DFT results

[PET-OMat-S (machine-learned potential)] SrCaPd2Ga (space group P2, no. 3), 2 + 2 superlattice: B_0 = 52 GPa